Within r2SCAN+rVV10, the Mo/o-Hf0.5Zr0.5O2/Mo stack in short circuit ((001)-oriented Pca2_1 film, (110)-oriented metal) (8 cation planes thick, ordered alloy, bcc Mo strained to fit the film, single domain, polarization counted from cubic fluorite, with Si in place of all the outermost cations at its top interface, polarized away from the top interface, at the interface that the polarization points toward) (remark: not checked against measurements; the film reconstructed here) is found to have a d_int (last cation plane of the film to first plane of the electrode) of 2.57 angstrom, a Δz_buckling (first electrode layer) of 0.31 angstrom, a Bader charge per unit area of the electrode half nearer the interface of 0.44 e/nm², a ⟨q_Bader⟩ of the film's outermost O atoms of -1.26 e and a signed distance from the film's outermost cation plane to its outermost oxygen atom (outward positive) of 1.10 angstrom.

a wurtzite-phase Al0.67Sc0.33N(0001) layer between two platinum (111) contacts held at the same potential (8 cation planes thick, ordered alloy with zigzag chains of the rarer cation, fcc Pt strained to fit the film, abrupt single-domain model, with Al in place of all the outermost cations at its top interface, polarized toward the top interface, at the interface that the polarization points away from) was studied in r2SCAN+rVV10 (remark: not checked against measurements), where its d_int (last cation plane of the film to first plane of the electrode) equals 2.57 angstrom, its Δz_buckling (first electrode layer) equals 0.39 angstrom, its Bader charge per unit area of the electrode half nearer the interface equals 0.61 e/nm², its ⟨q_Bader⟩ of the film's outermost N atoms equals -1.82 e and its signed distance from the film's outermost cation plane to its outermost nitrogen atom (outward positive) equals 0.50 angstrom.

Within r2SCAN+rVV10, the Ru/o-Hf0.5Zr0.5O2/Ru stack in short circuit ((111)-oriented Pca2_1 film, (0001)-oriented metal) (6 cation planes thick, ordered alloy, hcp Ru strained to fit the film, abrupt single-domain model, polarization counted from cubic fluorite, with Nb in place of all the outermost cations and 1/2 O added for each outermost cation at its top interface, polarized away from the top interface, at the interface that the polarization points away from) (remark: not checked against measurements; the film reconstructed here) is found to have a d_int (last cation plane of the film to first plane of the electrode) of 3.56 angstrom, a Δz_buckling (first electrode layer) of 0.09 angstrom, a Bader charge per unit area of the electrode half nearer the interface of 2.39 e/nm², a ⟨q_Bader⟩ of the film's outermost O atoms of -1.10 e and a signed distance from the film's outermost cation plane to its outermost oxygen atom (outward positive) of 1.85 angstrom.